DFT results

w-aluminum nitride, substitutional Mn impurity at the Al site (MnAl), charge +1, spin 3/2, about Cs symmetry, nucleus: Al with 4 N at 1.87 to 1.94 Å, 3.11 Å from the atom with the most spin, mean of 2 alike | PBEsol on HSE06 geometries | e²qQ/h of ²⁷Al 4.39 MHz | site spin magnetisation (Voronoi-cell integration) 0.011 electrons